Simulation summary

[RPBE] LaCu2Si2 (I4/mmm) (remark: not checked against measurements): areal ballistic conductance for transport normal to the (001) plane = 0.465 ×10¹⁵ S/m², areal ballistic conductance for transport normal to the (100) plane = 0.461 ×10¹⁵ S/m², areal ballistic conductance for transport normal to the (110) plane = 0.438 ×10¹⁵ S/m², areal ballistic conductance for transport normal to the (101) plane = 0.462 ×10¹⁵ S/m², areal ballistic conductance for transport normal to the (111) plane = 0.442 ×10¹⁵ S/m², ballistic conductance per area, mean over all planes = 0.463 ×10¹⁵ S/m²
[r2SCAN + SOC] Lu2Ni2In (Cmmm), with the a axis shorter than b (remark: not checked against measurements): areal ballistic conductance for transport normal to the (001) plane = 0.543 ×10¹⁵ S/m², areal ballistic conductance for transport normal to the (100) plane = 0.621 ×10¹⁵ S/m², areal ballistic conductance for transport normal to the (010) plane = 0.309 ×10¹⁵ S/m², areal ballistic conductance for transport normal to the (110) plane = 0.615 ×10¹⁵ S/m², areal ballistic conductance for transport normal to the (101) plane = 0.674 ×10¹⁵ S/m², areal ballistic conductance for transport normal to the (011) plane = 0.547 ×10¹⁵ S/m²
[r2SCAN + SOC] orthorhombic HfAu3 (Pmmn, #59), with the a axis shorter than b (remark: not checked against measurements): areal ballistic conductance for transport normal to the (111) plane = 0.486 ×10¹⁵ S/m², ballistic conductance per area, mean over all planes = 0.500 ×10¹⁵ S/m²
[r²SCAN] hexagonal TiRuP (P-62m, #189) (remark: not checked against measurements; the lattice has imaginary phonons at 295 K in one or more functionals): areal ballistic conductance for transport normal to the (0001) plane = 0.750 ×10¹⁵ S/m², areal ballistic conductance for transport normal to the (10-10) plane = 0.327 ×10¹⁵ S/m², areal ballistic conductance for transport normal to the (11-20) plane = 0.325 ×10¹⁵ S/m², areal ballistic conductance for transport normal to the (10-11) plane = 0.659 ×10¹⁵ S/m², ballistic conductance per area, mean over all planes = 0.506 ×10¹⁵ S/m²